DFT results

r2SCAN+rVV10 on r2SCAN geometries gives the recoil ejection of MoCl from the surface of initially clean Mo(100) with 7.6 Cl atoms added per nm² (collective kick of the MoCl unit (shared ligands in) along the surface normal, outward, 9 Mo–Mo, 1 Mo–Cl and 1 Cl–Mo bonds to the surface, Mo at −2.03 Å relative to the highest atom, 0.79 nm² cell, 0 K) (remark: the same calculation in r2SCAN missed its lab check on differences between elements' cohesive energies) a frozen-atom removal energy (to take neutral MoCl far away with every atom frozen) of 8.23 eV. DD-RSH-CAM gives interstitial Pd in ZnTe (space group F-43m) a distance from the Pd atom to its nearest neighbour, Zn (charge +1) of 2.74 Å and a distance from the Pd atom to its nearest neighbour, Zn (charge 0) of 2.55 Å. RPBE-D3//r2SCAN+rVV10 gives MoF6 on clean MgO(100) (undissociated, 0.71 molecules/nm²) (remark: not checked against measurements; a bond of the surface opens) an adsorption energy (negative if bound) of -1.88 eV. r2SCAN+rVV10 gives MeOH adsorbed on bare amorphous HfO2 (coverage 0.84 per nm², intact) (remark: not checked against measurements; one small patch, and a learned potential made the glass; at best metastable, as a reacted form is lower in r2SCAN+rVV10) an adsorption energy (negative if bound) of -1.83 eV. HSE06 on r2SCAN geometries gives a Ga atom (bonded to 4 O; 2.62 Å from the defect) at interstitial H (charge -1; as H on metal; nearest metals Ga at 1.6 Å, Ga at 1.9 Å, Ga at 2.6 Å, Ga at 2.9 Å and Ga at 3.0 Å) in non-crystalline In-Ga oxide of metal composition In:Ga = 1:5 (remark: such values missed their lab check; a learned potential made the glass; usually not the lowest form at this charge) a quadrupole coupling C_Q of ⁷¹Ga of -12.8 MHz. PW6B95-D3(BJ)//ωB97X-D3(BJ) predicts that the product complex of the gas-phase protolysis Ru(Me-amd)2(CO)2 + H2O2 → Ru(Me-amd)(OOH)(CO)2 + HMe-amd (singlet; HMe-amd: N,N'-dimethylacetamidine, Me-amd: N,N'-dimethylacetamidinate) (remark: not checked against measurements) has an enthalpy at 298 K relative to the separated reactants of -60.2 kJ/mol. ωB97X-D3(BJ) gives the gas-phase protolysis MoCp2Cl2 + CH3OH → Mo(CH3O)CpCl2 + CpH (remark: spin-contaminated) an activation entropy at 298 K and 1 bar (from separated reactants, singlet path) of -176.3 J/(mol K) and a zero-point contribution to the activation enthalpy (from separated reactants, singlet path) of -11.1 kJ/mol. r2SCAN+rVV10 predicts that Fe adatom on free-standing 1H-MoSe2 monolayer with a MoSe_3 vacancy cut from the upper face, one Mo removed with three of its Se neighbours (remark: not checked against measurements; leaving the opening costs more) has a barrier to pass through the sheet from where it lands (from above) of 0.22 eV and a barrier to pass through the sheet from where it lands (from below) of 0.14 eV. ωB97M-V/SMD//B3LYP-D4 with no outer waters predicts that the aqueous conversion of [Bi(SO4)(OH)(H2O)5] (distorted pentagonal bipyramidal, singlet, ligand bound by 1 sulfuryl O) to [Bi(SO4)(OH)(H2O)3] (octahedral, singlet, ligand bound by 2 sulfuryl O) (balanced by liquid water; ligand, in any protonation state: sulfate) (remark: not checked against measurements) has a standard Gibbs energy change at 25 °C of -9.0 kJ/mol. DD-PBE0 predicts that interstitial F in amorphous In-Ga-Zn oxide (In:Ga:Zn = 2:3:1) (at a site where it rests at charge -1 as a fluoride ion, with F bonded to In at 2.12 Å, In at 2.17 Å, Fermi level at the conduction band minimum, against ½F2) (remark: a learned potential made the glass; not checked against measurements; one site in one model; includes a lasting rearrangement of the glass) has a formation energy (charge -1) of -3.14 eV. DFT-r2SCAN gives gold replacing tantalum (Au_Ta) in tantalum diboride (space group P6/mmm) (remark: not checked against measurements; the ideal crystal is unstable in this method) a solution energy (against bulk Au and bulk Ta) of 5.23 eV. LAK on r2SCAN geometries gives a Ga atom (bonded to 4 O; 3.74 Å from the defect) at an O vacancy with one H 2.4 Å away (charge -1; as H on metal; the missing O was bonded to 4 Zn; the metals nearest to the vacant site are Zn at 1.6 Å, Zn at 1.6 Å, Zn at 1.8 Å, Zn at 2.3 Å and Zn at 3.2 Å) in non-crystalline Ga-Zn oxide of metal composition Ga:Zn = 1:5 (remark: such values missed their lab check; a learned potential made the glass; the structure isn't a minimum in HSE06; it may ionize in a larger cell; metals trap two of the electrons, and in HSE06 such forms are almost never as stable as charge +1) a quadrupole coupling C_Q of ⁷¹Ga of 21.9 MHz.